DFT results

A (111) thin film of Mn3Sb (about 9 Å thick, with Rh for the outermost Mn) was studied in PBEsol+SOC, where its work function φ equals 4.51 eV.
P(As)^{0} (site 2 of 2) in Ga6NP3As2 (space group Pm) (24-atom cell) was studied in r2SCAN meta-GGA, where its calculated gap between the highest occupied and lowest unoccupied levels equals 0.000 eV.
W5Ta4 (space group I4/mmm) was studied in r2SCAN meta-GGA, where its N(E) within ~0.4 eV of EF equals 0.660 states/eV per atom.
B substituting for C (next to 2 Nb, 3 Ta and 1 Ti) in Ta3Nb2TiC6 (space group P-1) (1 in 12) was studied in r2SCAN+SOC (remark: doubtful: it includes the strain energy of another functional's geometry), where its substitutional energy equals 0.27 eV.